According to SevenNet-l3i5 (machine-learned potential), MgAg2SnTe4 [I-4] has a volume of 34.4 Å³/atom.